Relaxed structures from a DFT study of an As vacancy near the interface of Al2O3 on In0.5Ga0.5As(110)

They can include metastable forms and reference structures, such as a clean host or a free molecule. Learned potentials proposed many of the starting structures, and made any amorphous part.

A periodic cell (Al120As107Ga60H8In48O180, charge -3), relaxed in HSE06:
523
Lattice="11.849 12.4576 0 -11.849 12.4576 0 0.4713 -0.3127 30.4117" pbc="T T T"
As 1.58 4.1 0.202
As 1.575 8.204 0.219
As 7.335 8.25 0.18
As -4.51 8.254 0.167
As 1.583 16.556 0.184
As 1.567 20.665 0.215
As -10.272 12.405 0.337
As 1.583 12.401 0.331
As -4.064 16.598 0.449
As 7.784 16.603 0.437
Ga 3.036 6.155 0.527
Ga 3.032 18.618 0.508
Ga -2.798 14.364 0.641
Ga 9.049 14.371 0.638
Ga -2.967 6.45 0.654
Ga -2.929 10.03 0.705
Ga 8.916 10.028 0.711
Ga -2.971 18.904 0.664
As -4.132 12.279 0.83
As 7.718 12.28 0.819
Ga -9.171 10.268 0.865
Ga 2.682 10.264 0.868
Ga -9.166 14.52 0.923
Ga 2.687 14.518 0.907
H -3.324 12.289 2.113
H 8.529 12.296 2.101
In 0.175 4.106 2.42
In 0.167 16.562 2.394
In -5.824 8.187 2.457
In 0.221 8.195 2.468
In 6.021 8.177 2.473
In 0.113 12.331 2.511
In -5.789 16.594 2.509
In 6.066 16.598 2.499
In 0.219 20.654 2.465
In 0.111 24.79 2.522
As -1.413 2.007 2.641
As 4.385 6.139 2.614
As -1.459 6.177 2.572
As -7.487 10.225 2.639
As -1.456 10.219 2.65
As 4.365 10.222 2.642
As -1.414 14.462 2.648
As 4.413 14.543 2.634
As -1.461 18.634 2.582
As 4.391 18.602 2.588
In -6.055 12.37 2.704
In 5.8 12.364 2.694
As -7.447 14.544 2.659
As -1.458 22.674 2.655
As 1.616 4.077 4.642
Ga -2.876 6.145 4.645
As -4.289 8.201 4.595
As 1.666 8.173 4.649
As 7.553 8.193 4.616
As 1.661 12.353 4.638
As -4.265 16.519 4.639
As 1.631 16.535 4.602
As 7.594 16.521 4.623
As 1.672 20.639 4.642
Ga 3.061 6.104 4.705
Ga -8.847 10.273 4.727
Ga -2.924 10.273 4.67
Ga 3.003 10.252 4.727
Ga 8.924 10.263 4.675
As -10.199 12.358 4.654
As -4.324 12.36 4.691
As 7.532 12.354 4.677
Ga -2.919 14.433 4.666
Ga 8.94 14.431 4.657
Ga -8.854 14.472 4.742
Ga 3.003 14.465 4.709
Ga -2.887 18.598 4.654
Ga 3.066 18.573 4.671
As -1.558 1.958 6.721
As -1.557 6.119 6.726
In -5.885 8.203 6.695
In 0.035 8.194 6.709
In 5.967 8.163 6.729
As -1.562 10.283 6.725
In 11.891 12.345 6.738
In 0.043 12.351 6.707
As -1.565 14.421 6.738
In -5.879 16.497 6.736
In 0.034 16.499 6.692
In 5.992 16.499 6.725
As -1.563 18.572 6.74
As 4.39 18.568 6.738
In 0.032 20.648 6.692
As -1.566 22.726 6.732
In 0.043 4.042 6.767
As 4.361 6.098 6.791
As 4.375 10.248 6.765
As -7.473 10.282 6.765
In 5.947 12.334 6.777
In -5.897 12.375 6.807
As -7.507 14.443 6.815
As 4.373 14.432 6.765
Ga -2.937 6.131 8.804
As -4.305 8.205 8.767
As 1.603 8.173 8.797
As 7.522 8.157 8.832
Ga 2.983 10.236 8.832
Ga 8.898 10.238 8.806
Ga -8.866 10.267 8.831
Ga -2.95 10.286 8.796
As -10.239 12.339 8.828
As 1.627 12.331 8.789
As 7.53 12.313 8.832
Ga -2.951 14.418 8.823
Ga 2.983 14.417 8.839
Ga 8.911 14.375 8.797
As -4.333 16.481 8.845
As 1.608 16.49 8.792
As 7.572 16.479 8.797
Ga -2.953 18.549 8.821
Ga 2.989 18.565 8.788
As 1.616 20.642 8.772
As 1.523 4.033 8.922
Ga 2.95 6.065 8.859
As -4.331 12.36 8.889
Ga -8.91 14.453 8.906
As -1.619 1.931 10.845
As -1.594 10.249 10.848
As 4.398 18.544 10.809
As -1.621 6.091 10.862
In 5.872 8.083 10.912
In -5.874 8.174 10.871
In 0.004 8.151 10.89
As -7.465 10.244 10.865
As 4.393 10.245 10.865
In 0.015 12.317 10.857
In 5.96 12.339 10.939
In 11.875 12.348 10.933
As -1.581 14.401 10.889
As 4.361 14.409 10.902
In -6.006 16.463 10.908
In 0.022 16.469 10.894
In 5.988 16.46 10.893
As -1.575 18.548 10.885
In 0.013 20.644 10.853
As -1.589 22.72 10.854
As 4.217 6.054 10.969
In -5.991 12.408 10.965
As -7.642 14.429 11.034
In -0.016 4.008 11.15
As 1.643 8.243 12.924
Ga -3.057 10.281 12.858
Ga 8.797 10.278 12.862
As 1.698 12.315 12.884
Ga -3.003 14.39 12.945
As 1.678 16.476 12.938
Ga -3.018 18.51 12.921
Ga 3.036 18.538 12.856
As 1.666 20.589 12.878
Ga -2.925 6.077 13
As -4.335 8.142 12.978
As 7.498 8.149 12.967
Ga -8.784 10.187 12.96
Ga 3.065 10.245 12.951
As -10.18 12.191 12.979
As -4.407 12.349 13.045
Ga 3.021 14.397 13.004
Ga 8.985 14.385 13.007
As 7.511 16.447 13.007
As -4.393 16.455 12.983
Ga 2.751 6.013 13.084
As 7.481 12.371 13.058
Ga -9.031 14.393 13.229
In 1.097 3.932 13.711
As -1.138 2.257 14.768
In -0.155 8.072 14.813
As -1.649 10.197 14.831
In -0.064 12.24 14.768
In -0.081 20.651 14.812
As -1.638 22.704 14.83
As -1.343 5.769 14.852
In 11.75 12.348 14.9
As -1.45 14.413 14.895
As -1.568 18.511 14.924
As 4.324 6.124 15.006
In 0.09 16.492 15.004
As 4.286 18.533 14.979
In -5.894 8.12 15.1
In 5.955 8.129 15.105
As -7.402 10.245 15.054
As 4.442 10.271 15.054
In 5.877 16.434 15.097
In -6.015 16.452 15.093
As -7.442 14.298 15.204
As 4.319 14.326 15.178
In -5.691 12.346 15.403
In 6.165 12.345 15.385
Ga 2.509 6.256 16.681
Ga 2.498 18.812 16.673
Ga 2.712 9.837 16.756
Ga -9.15 9.974 16.772
Ga -2.764 6.026 16.864
Ga -2.909 10.238 16.95
Ga 8.966 10.268 16.936
Ga 9.557 14.421 16.948
As -4.046 16.306 16.904
As 7.849 16.338 16.886
As 1.519 12.133 16.95
As -10.264 12.233 16.972
Ga 2.674 14.428 17.045
Ga -9.093 14.46 17.033
Ga -2.915 18.478 16.988
As 1.372 4.114 17.11
As 1.024 8.137 17.072
Ga -2.48 14.28 17.122
As 1.022 20.663 17.092
As -4.235 8.041 17.166
As 7.581 8.093 17.194
As 1.354 16.603 17.325
As 7.924 12.507 17.381
As -4.038 12.394 17.46
H -8.388 9.484 18.213
H 3.48 9.506 18.213
O -1.398 9.996 18.229
H -4.738 16.301 18.247
O 3.524 6.676 18.266
H 7.255 16.28 18.283
O 3.527 19.122 18.25
O -1.463 22.436 18.299
O -1.19 2.725 18.365
O -1.278 15.1 18.433
Al -0.374 11.396 18.536
O -1.891 5.534 18.757
O -1.955 17.934 18.804
Al -0.595 4.326 18.858
O -8.433 13.911 18.912
O 3.419 13.932 18.862
Al -0.708 16.699 18.947
O -1.268 12.716 19.078
O -6.857 16.57 19.115
O 5.007 16.594 19.081
Al 11.07 11.331 19.194
O 10.447 12.868 19.16
Al -9.714 12.611 19.298
Al 2.204 12.582 19.321
Al 3.797 5.355 19.364
Al 3.894 7.99 19.39
Al 3.841 17.847 19.391
Al 3.891 20.482 19.352
Al -4.701 8.534 19.606
Al 7.097 8.483 19.632
O -6.551 9.116 19.573
O 5.29 9.104 19.596
O -3.738 9.987 19.592
O 8.108 9.907 19.702
O 0.931 11.156 19.706
Al -1.993 9.274 19.756
Al -2.053 21.582 19.752
O 0.85 23.632 19.793
Al -0.705 1.805 19.904
O -2.957 7.784 19.872
Al -0.699 14.116 19.907
Al 4.06 15.207 19.936
O -3.026 20.14 19.869
Al -7.817 15.186 19.96
O -5.544 11.631 20.07
O 6.345 11.636 20.051
O 1.11 1.379 20.24
O 2.833 4.131 20.237
Al -2.781 6.121 20.174
O -8.568 11.297 20.219
O 3.322 11.311 20.24
O 1.145 13.808 20.229
O 2.842 16.605 20.197
Al -2.828 18.501 20.238
Al 6.288 16.561 20.317
O 2.353 20.869 20.331
O 4.594 6.614 20.391
O 2.385 8.415 20.363
Al -6.908 10.655 20.377
Al 4.973 10.653 20.385
O -5.885 14.811 20.43
O 5.971 14.829 20.387
Al -5.61 16.533 20.373
O 4.596 19.115 20.384
O -4.452 5.474 20.464
O 0.831 5.811 20.479
O -4.483 17.882 20.517
O 0.824 18.259 20.483
O -0.877 3.629 20.608
Al 1.993 10.128 20.565
Al 1.981 22.589 20.556
O -0.456 8.612 20.702
Al 6.385 13.204 20.736
O -0.886 16.052 20.652
O -0.521 21.009 20.715
O 10.119 10.733 20.788
Al -3.601 11.231 20.78
Al 8.194 11.254 20.756
Al -5.472 13.181 20.76
Al 0.886 7.473 20.92
O -1.852 10.673 20.948
Al 0.88 19.917 20.926
O -3.743 13.035 21.102
O 8.101 13.04 21.119
O -5.061 8.019 21.383
O 6.772 7.988 21.411
Al 1.716 4.68 21.477
Al -5.892 6.428 21.514
Al 5.928 6.398 21.549
Al 1.728 17.135 21.463
O 3.583 14.629 21.614
O -1.137 13.677 21.682
O 10.716 13.737 21.708
Al 1.884 14.289 21.745
O -8.278 14.619 21.65
Al 1.871 1.831 21.75
O -1.946 5.982 21.807
O 5.47 17.063 21.832
O -1.961 18.412 21.841
O -6.407 17.041 21.885
Al -0.621 9.992 21.991
Al -0.607 22.431 21.98
Al -1.546 4.25 22.141
O -6.842 10.237 22.15
O 5.056 10.243 22.148
O -6.528 12.922 22.101
O 5.317 12.923 22.064
O 1.264 10.039 22.172
Al -2.786 13.91 22.228
Al 9.063 13.936 22.228
Al -1.544 16.683 22.177
O 1.252 22.443 22.166
O 7.805 10.546 22.399
O -4.109 10.555 22.411
O 1.171 3.248 22.487
Al -5.357 9.297 22.549
O 1.185 15.706 22.474
Al 6.529 9.29 22.563
O -3.027 15.648 22.597
O 8.807 15.674 22.576
O 2.656 5.473 22.746
O 2.676 17.935 22.721
O 0.634 7.167 22.751
O 0.632 19.618 22.755
O -10.4 13.009 22.939
O 1.463 13.015 22.931
Al 4.859 14.483 22.936
Al -1.161 7.203 22.967
Al -0.328 12.912 23.042
Al 11.508 12.922 23.044
Al -6.999 14.484 22.955
Al -1.162 19.651 22.974
O 5.199 6.664 23.129
O 5.216 19.133 23.1
O -1.352 8.92 23.234
O -1.383 21.378 23.203
Al 4.353 5.084 23.318
O -0.728 11.289 23.348
O 11.091 11.283 23.298
Al -7.034 11.673 23.268
Al 4.822 11.677 23.253
Al 4.383 17.549 23.287
O -0.671 4.423 23.667
Al 2.002 9.714 23.729
O -2.873 12.944 23.713
O 8.984 12.958 23.708
O -0.65 16.882 23.68
Al 2.004 22.159 23.728
O 6.511 14.515 23.843
Al 2.003 6.675 23.915
O 2.937 8.24 23.864
Al -3.858 11.432 23.946
Al 8.008 11.447 23.94
O -5.342 14.518 23.864
Al 2.016 19.121 23.91
O 2.94 20.689 23.862
O -7.529 15.922 24.022
O 4.327 15.925 23.987
O -8.634 10.972 24.136
O 3.229 10.975 24.131
O -7.726 13.26 24.141
O 4.136 13.26 24.116
Al -4.168 15.835 24.081
Al 7.675 15.844 24.068
O -5.666 8.768 24.186
O 6.198 8.766 24.192
O -5.549 11.773 24.248
O 6.314 11.777 24.214
Al 0.51 3.035 24.251
O -0.62 14.066 24.339
Al 0.521 15.492 24.255
O -0.618 1.596 24.364
Al 4.572 7.69 24.4
Al 4.582 20.146 24.386
Al -9.463 13.046 24.46
Al 2.401 13.043 24.453
O -1.695 6.722 24.583
Al -1.079 10.083 24.616
O -4.865 17.264 24.648
O 6.954 17.26 24.64
O -1.679 19.19 24.597
Al -1.089 22.543 24.598
O 2.094 2.269 24.94
O 3.66 6.071 24.911
O 0.754 9.734 24.944
O 2.109 14.728 24.922
O 3.678 18.521 24.891
O 0.738 22.19 24.924
O -2.94 10.344 24.968
O 8.909 10.347 24.959
Al -0.576 5.37 25.215
Al -5.725 13.282 25.218
Al 6.119 13.273 25.207
Al -2.28 13.797 25.21
Al 9.568 13.806 25.21
Al -0.563 17.826 25.229
O -2.965 15.436 25.337
O 8.876 15.443 25.328
O 0.949 6.427 25.39
O 0.965 18.877 25.389
Al -8.122 15.268 25.537
Al 3.736 15.286 25.517
O 0.275 3.877 25.814
O 0.287 16.328 25.822
Al -5.256 8.534 25.9
Al 6.598 8.529 25.907
O 7.777 13.025 25.947
Al -8.529 11.049 25.976
Al 3.335 11.052 25.974
O -9.771 12.306 26.033
O 2.095 12.313 26.028
O -4.071 13.031 25.961
O -4.283 7.037 26.06
Al -2.531 7.053 26.121
O -6.982 8.187 26.12
O 4.87 8.194 26.125
O -4.277 19.492 26.075
Al -2.525 19.509 26.131
O -6.932 11.392 26.344
O 4.938 11.414 26.321
O -6.798 14.28 26.313
O 5.05 14.288 26.294
Al -4.956 17.795 26.285
Al 6.886 17.802 26.276
O -1.039 10.326 26.397
O -1.042 22.788 26.379
Al 3.827 5.639 26.633
Al 3.831 18.103 26.62
O 3.032 4.012 26.71
O -1.6 5.677 26.73
O 3.036 16.476 26.695
O -1.594 18.132 26.737
O 2.554 9.738 26.848
Al 0.692 9.963 26.784
Al -2.832 10.121 26.782
Al 9.021 10.124 26.778
O 2.54 22.184 26.838
Al 0.682 22.42 26.775
O -4.671 9.832 26.933
O 7.184 9.837 26.927
O -1.701 13.926 26.861
O 10.131 13.932 26.865
O 5.416 5.456 27.078
Al 1.224 6.838 27.133
Al -2.821 15.528 27.146
Al 9.022 15.541 27.14
O 5.414 17.914 27.08
Al 1.225 19.296 27.133
Al 1.353 3.692 27.198
Al 1.364 16.152 27.21
O -2.364 8.383 27.261
O -2.361 20.846 27.264
O 2.941 6.99 27.43
O 2.941 19.445 27.422
Al 3.786 8.592 27.508
O -4.082 16.778 27.473
O 7.766 16.791 27.465
Al 3.783 21.047 27.5
O 0.339 8.29 27.588
O 0.332 20.747 27.582
Al -6.072 10.723 27.701
Al 5.786 10.737 27.688
Al -3.908 12.826 27.716
Al 7.95 12.835 27.705
O 0.967 2.014 27.803
Al -10.069 12.817 27.795
Al 1.792 12.816 27.793
O 0.979 14.47 27.804
O 0.787 5.283 27.931
O 0.535 11.496 27.949
O 0.789 17.743 27.934
O -2.746 11.504 27.958
O 9.107 11.507 27.953
Al 4.987 13.68 28.042
O 0.525 23.949 27.952
Al -6.868 13.671 28.056
Al -0.736 1.895 28.245
Al -0.726 14.348 28.245
O -1.421 3.544 28.311
Al -0.951 5.238 28.322
O -5.541 12.344 28.274
O 6.315 12.355 28.263
O -8.445 13.044 28.259
O 3.418 13.038 28.254
O -3.753 14.467 28.277
O 8.083 14.478 28.263
O -1.414 15.996 28.315
Al -0.948 17.692 28.33
O -7.061 9.552 28.508
O 4.798 9.567 28.498
Al -1.159 8.267 28.605
Al -1.159 20.723 28.61
Al -1.098 11.504 28.762
Al 10.747 11.506 28.773
Al -4.867 15.786 28.835
Al 6.975 15.799 28.824
O -6.382 15.034 28.979
O 5.459 15.048 28.963
O -1.325 6.618 29.331
O -1.326 19.074 29.335
O -1.266 9.832 29.468
O -1.138 13.188 29.488
O 10.706 13.193 29.488
O -1.269 22.288 29.472
H 4.573 5.845 29.78
H 4.563 18.309 29.756
